Computed values

According to DFT-r2SCAN, a Si dangling bond (backed by three N) with P in place of the Si near the interface of Si3N4 on the polar faces of GaN (1.0 Å into amorphous Si$_3$N$_4$ from interface 2 (N face, (000$\bar{1}$), of GaN)) (remark: one site in one model; the glass itself may hold the carrier; a nearby site is lower; a lower state of another sort isn't counted; the same calculation in HSE06 missed its lab check) has a transition level above valence band of GaN (+2/0) of 0.83 eV.